Formula, Symmetry, Case, Functional, Remark, Result
SrY2F8, C2/m, -, rev-vdW-DF2, -, ΔE_f -4.19 eV per atom
CoPdGe4, R-3m, "-3% biaxial strain in the (0001) plane, other dimensions held", PET-OMat-S (machine-learned potential), doubtful: it relaxed to a cell whose proportions differ from the given one's by over 8%; without LO-TO splitting, highest Γ-point phonon frequency 266 cm⁻¹
O1 Se1 Zr1, "P4/nmm, No. 129", lattice fixed to that of ZrOS, hybrid DFT (HSE06), -, theoretical min. direct gap 0.933 eV
As2 B1 Rb3, "C2/c, No. 15", pressurized to 3 GPa, evGW@r²SCAN, -, theoretical min. direct gap 3.269 eV
Ag1 Ir1 Ti4, "P4/mmm, No. 123", -, DFT (PBEsol), -, C33 178.8 GPa; C44 95.99 GPa; ν_VRH 0.293; longitudinal wave velocity of the polycrystalline aggregate 5.400 km/s; isotropic aggregate V_S 2.920 km/s; Debye temperature Θ_D from the average sound velocity 385.9 K
Ag2PbGeS2Se2, C2, -, hybrid DFT (HSE06), -, theoretical E_g 2.09 eV
Ba1 O3 Sr2, "Immm, No. 71", -, DFT (r2SCAN), -, m_e* 0.62 m₀
As2 La1 Ru1, "R-3m, No. 166", -, DFT-LDA, doubtful: it includes the strain energy of another functional's geometry, ΔE_f -0.84 eV per atom